First-principles data

Crystal & Space group & Functional & Result \\
\hline
YScBN3 & P3m1 & PBE & lowest optical phonon at the zone centre (negative if imaginary) -516.6 cm⁻¹ \\
trigonal Co2OTe & P3m1, #156 & PBE & net moment 0.7 μB/atom \\